First-principles data

* H transport along the Σ9 (221) symmetric [1-10]-tilt grain boundary in face-centered cubic Ir: r²SCAN (remark: this method missed its lab check) ΔE for moving the solute from its most stable bulk Ir site to the segregation site (negative = downhill) -0.87 eV
* F diffusion along the Ir(111)/Ta-terminated WC-type TaN(0001) coincidence interface, coincidence-site match of 16:13 surface cells, θ = 13.9°, TaN strain 2.7%, 2.7%: PBEsol (remark: the same calculation in r2SCAN missed its lab check; an idealized interface; metastable, as the host can rebuild around the defect) ΔE for moving the solute from its most stable bulk Ir site to the segregation site (negative = downhill) -4.11 eV
* interfacial diffusion of Cu along the Ti-terminated Ir(111)–TiN(111) coincidence boundary, coincidence-site match of 16:13 surface cells, θ = 13.9°, TiN strain 0.8%, 0.8%: PBEsol (remark: the same calculation in r2SCAN missed its lab check; an idealized interface; metastable, as the host can rebuild around the defect) ΔE for moving the solute from its most stable bulk Ir site to the segregation site (negative = downhill) -0.25 eV
* O diffusion along the coincidence interface of Ir(111) with Si-terminated 3C-SiC(111), coincidence-site match of 4:3 surface cells, θ = 30°, SiC strain 1.9%, 1.9%: RPBE (remark: the same calculation in r2SCAN missed its lab check; an idealized interface) ΔE for moving the solute from its most stable bulk Ir site to the segregation site (negative = downhill) -2.37 eV
* Th diffusion along the coincidence interface of Ir(111) with N-terminated wurtzite AlN(000-1), coincidence-site match of 4:3 surface cells, θ = 30°, AlN strain 1%, 1%: r²SCAN (remark: this method missed its lab check; an idealized interface) ΔE for moving the solute from its most stable bulk Ir site to the segregation site (negative = downhill) -4.67 eV